Simulation summary

the (105) Pt2Mn surface (I4/mmm, no. 139) was studied in DFT (r2SCAN), where its E_vac − EF equals 5.07 eV.

Within DFT (PBEsol), the (110) surface of TiIn (P4/mmm) is found to have an E_vac − EF of 4.18 eV.

Within DFT (r2SCAN), the (11-20) surface of Fe6CoIrPt (P-3m1) is found to have an E_vac − EF of 4.90 eV.

Within DFT (r2SCAN), the (112) Mn4NbTiSb2 surface (P4/mmm, no. 123) is found to have an E_vac − EF of 4.11 eV.

The (11-1) surface of Fe3Co4 (C2/m) was studied in DFT (r2SCAN), where its E_vac − EF equals 4.13 eV.

Within DFT (r2SCAN), the (01-12) surface of W4Tc (R-3m) is found to have an E_vac − EF of 4.16 eV.

the (110) L12 Pt3V surface was studied in DFT (r2SCAN), where its E_vac − EF equals 4.76 eV.

Within DFT (r2SCAN), the (100) CuNiMn2 surface (I4/mmm, no. 139) is found to have an E_vac − EF of 4.02 eV.